Computed values

Cs2P2S5O [Imm2]; DFT-PBEsol; volume 29.5 Å³ per atom
SrYAg2 [P4/mmm]; MS-B86bl; volume 27.1 Å³ per atom
Ra2SrCaBr8 [C2/m]; DFT-r2SCAN; volume 36.5 Å³ per atom
CaAg4P2 [Cmmm]; MACE-MPA-0 (machine-learned potential); volume 18.7 Å³ per atom